According to r2SCAN, the N-N pair (interstitial N) in cobalt (Fm-3m, #225) (108-site supercell, pair separation 3.66 Å, 1 common host neighbor, each N coordinated by 6 Co) has a change in the relaxation volume on pairing of -0.4 Å³, a largest displacement of a host atom of 0.16 Å, a Bader charge of N of -1.21 e and a shortest N-Co distance of 1.83 Å.